DFT results

rVV10 run on HfZrSe10 [Amm2], -3.6% biaxial strain in the (001) plane, other dimensions held finished: E(ε) − E(0) = 27.91 meV atom⁻¹, average in-plane stress (tensile positive) = -4.981 GPa
PET-MAD-S 1.6 (machine-learned potential) run on rhombohedral double perovskite Ba2BiSbO6, -0.5% biaxial strain in the (0001) plane finished: E(ε) − E(0) = 0.532 meV atom⁻¹, average in-plane stress (tensile positive) = -1.076 GPa
r2SCAN+D3(BJ) run on Hf2PtS2Se4 [Cm], -1% uniaxial strain along [001] finished: E(ε) − E(0) = 0.180 meV atom⁻¹, σ (uniaxial, tension positive) = -0.201 GPa
PET-MAD-S 1.6 (machine-learned potential) run on PbGe3Si14C2 [Pm], -1% biaxial strain in the (100) plane finished: E(ε) − E(0) = 2.084 meV atom⁻¹, average in-plane stress (tensile positive) = -1.821 GPa
r2SCAN meta-GGA run on TiTaCu5Pt [Pmm2], -3.6% biaxial strain in the (001) plane, other dimensions held (remark: doubtful) finished: E(ε) − E(0) = 45.44 meV atom⁻¹
PET-OMat-S (machine-learned potential) run on YLu2Sc3Pd6 [Immm], +0.5% uniaxial strain along [001] finished: E(ε) − E(0) = 0.131 meV atom⁻¹, σ (uniaxial, tension positive) = 0.420 GPa
EAM (force field) run on PdCo2Pt5Ni2 [P2/m], -2% uniaxial strain along [100] finished: E(ε) − E(0) = 2.882 meV atom⁻¹, σ (uniaxial, tension positive) = -3.415 GPa
DFT (PBEsol) run on BaTi2O5 (barium dititanate) [Pnma], -0.75% biaxial strain in the (100) plane finished: E(ε) − E(0) = 1.068 meV atom⁻¹, average in-plane stress (tensile positive) = -1.534 GPa
MACE-MPA-0 (machine-learned potential) run on ScNi4Zn [F-43m], +0.75% biaxial strain in the (001) plane finished: E(ε) − E(0) = 0.868 meV atom⁻¹, average in-plane stress (tensile positive) = 1.417 GPa
EAM (force field) run on Pd3CoPtNi5 [Pm], -1.5% biaxial strain in the (001) plane finished: E(ε) − E(0) = 4.176 meV atom⁻¹, average in-plane stress (tensile positive) = -3.655 GPa
MACE-MPA-0 (machine-learned potential) run on Li2ZnBr2I2 [P1], -1% uniaxial strain along [010] finished: E(ε) − E(0) = 0.108 meV atom⁻¹, σ (uniaxial, tension positive) = -0.104 GPa
SevenNet-0 (machine-learned potential) run on Ag2CaSiS4 [Pmn21], -1.5% biaxial strain in the (001) plane finished: E(ε) − E(0) = 1.720 meV atom⁻¹, average in-plane stress (tensile positive) = -0.760 GPa
r2SCAN+D4 run on Li3N (lithium nitride) [P6/mmm], +1% biaxial strain in the (0001) plane finished: E(ε) − E(0) = 1.100 meV atom⁻¹, average in-plane stress (tensile positive) = 1.583 GPa
DFT (PBEsol) run on Rb2PdH6 [Fm-3m], -1% biaxial strain in the (001) plane finished: E(ε) − E(0) = 0.285 meV atom⁻¹, average in-plane stress (tensile positive) = -0.268 GPa
r2SCAN meta-GGA run on SiSn [P-3m1], -1% uniaxial strain along [11-20] finished: E(ε) − E(0) = 0.967 meV atom⁻¹, σ (uniaxial, tension positive) = -1.138 GPa
DFT (PBEsol) run on HgZnSSe [R3m], -3% biaxial strain in the (0001) plane finished: E(ε) − E(0) = 13.11 meV atom⁻¹, average in-plane stress (tensile positive) = -2.930 GPa
DFT (PBEsol) run on Li4NCl [R-3m], -1.5% biaxial strain in the (10-10) plane finished: E(ε) − E(0) = 2.041 meV atom⁻¹, average in-plane stress (tensile positive) = -1.474 GPa
EAM (force field) run on FeCoNi2 [I4/mmm], -2.4% biaxial strain in the (001) plane finished: E(ε) − E(0) = 6.390 meV atom⁻¹, average in-plane stress (tensile positive) = -4.189 GPa
DFT-LDA run on CaPdPO6 [P312], -3.6% biaxial strain in the (0001) plane finished: E(ε) − E(0) = 33.73 meV atom⁻¹, average in-plane stress (tensile positive) = -13.91 GPa
DFT (PBEsol) run on Mg2BeZn2Te5 [I-4m2], -2.4% uniaxial strain along [110], other dimensions held finished: E(ε) − E(0) = 3.719 meV atom⁻¹, σ (uniaxial, tension positive) = -1.531 GPa
HSE06 hybrid DFT run on Mn2Al3Ga3 [C222], -2.4% biaxial strain in the (001) plane (remark: doubtful) finished: E(ε) − E(0) = 8.118 meV atom⁻¹, average in-plane stress (tensile positive) = -3.280 GPa
PET-MAD-S 1.6 (machine-learned potential) run on Pb4HgTe5 [I4/mmm], -1% biaxial strain in the (001) plane finished: E(ε) − E(0) = 2.269 meV atom⁻¹, average in-plane stress (tensile positive) = -1.100 GPa
PET-OMat-S+D3(BJ) (machine-learned potential) run on C3H5N9 [P-1], -2% biaxial strain in the (001) plane finished: E(ε) − E(0) = 1.328 meV atom⁻¹, average in-plane stress (tensile positive) = -1.129 GPa
EAM (force field) run on ZrTa4Mo [Amm2], +3% biaxial strain in the (010) plane, other dimensions held finished: E(ε) − E(0) = 39.83 meV atom⁻¹, average in-plane stress (tensile positive) = 10.95 GPa
r2SCAN meta-GGA run on Pb8S5SeTe2 [P2/m], +4.5% uniaxial strain along [001], other dimensions held finished: E(ε) − E(0) = 13.54 meV atom⁻¹, σ (uniaxial, tension positive) = 3.305 GPa
DFT (PBEsol) run on Ta3NbO10 [P1], -1.5% uniaxial strain along [100] finished: E(ε) − E(0) = 1.370 meV atom⁻¹, σ (uniaxial, tension positive) = -2.266 GPa
PET-OMAD-S (machine-learned potential) run on Pt7Cu [Fm-3m], -2% uniaxial strain along [111] finished: E(ε) − E(0) = 4.504 meV atom⁻¹, σ (uniaxial, tension positive) = -5.015 GPa
MACE-MPA-0 (machine-learned potential) run on tetragonal zircon BiVO4 [I41/amd], +0.8% biaxial strain in the (100) plane finished: E(ε) − E(0) = 1.514 meV atom⁻¹, average in-plane stress (tensile positive) = 2.006 GPa
r2SCAN meta-GGA run on Si6CSn4Ge [P1], -1.5% biaxial strain in the (010) plane, other dimensions held finished: E(ε) − E(0) = 6.226 meV atom⁻¹, average in-plane stress (tensile positive) = -3.075 GPa
PET-MAD-S 1.6 (machine-learned potential) run on Sr2CuO2I [R-3m], -1.6% biaxial strain in the (0001) plane finished: E(ε) − E(0) = 3.883 meV atom⁻¹, average in-plane stress (tensile positive) = -1.655 GPa
DFT (PBEsol) run on SrMg2Hg6 [Immm], +3.6% biaxial strain in the (001) plane (remark: doubtful) finished: E(ε) − E(0) = 8.503 meV atom⁻¹
PET-MAD-S 1.6 (machine-learned potential) run on Zr3W3C5 [Cm], +2% biaxial strain in the (001) plane finished: E(ε) − E(0) = 11.19 meV atom⁻¹, average in-plane stress (tensile positive) = 6.955 GPa